When monoclinic PdSi6 in C2/m is calculated with r²SCAN, the formation energy is -0.09 eV per atom.